Simulation summary

Compound; Symmetry; System; Theory; Remark; Smallest-magnitude principal value of the ¹⁷⁷Hf hyperfine tensor [MHz]; Intermediate-magnitude principal value of the ¹⁷⁷Hf hyperfine tensor [MHz]; Largest-magnitude principal value of the ¹⁷⁷Hf hyperfine tensor [MHz]
polar orthorhombic HfO2; No. 29; W(Hf) center, charge -3, spin 1/2, about C1 symmetry, nucleus: Hf with 8 O at 2.03 to 2.86 Å, 3.7 Å from the atom with the most spin; HSE06; "hardly checked against measurements for such a metal; the electron may be partly the host's own; the isotropic part lacks core polarization"; 15.9; 16.2; 18.2